Simulation summary

slab model of the orthorhombic Pca21 ZrO2 (100) surface (free-standing, 6 cation layers), polar axis c, 1×2 cell, bare, doped with 1 Si for Zr per 51 Å² cell, dopants in the outermost cation layer
functional: r²SCAN+rVV10
remark: not checked against measurements
mean effective coordination number (ECoN) of Si: 3.9
average nearest-neighbor bond length of Si: 1.642 Å
average q_Bader(Si): 3.20 e
bond-vector change averaged over bonds far from the dopants: 0.04 Å